According to r2SCAN+rVV10, BaGe₄SeSr₂ (I4/mcm, No. 140) has a G of 27 GPa and a Young's modulus of 66 GPa.
According to DFT-r2SCAN, Al₂LiN₆TaW₂ (Cmc2₁, No. 36) has a B_0 of 260 GPa.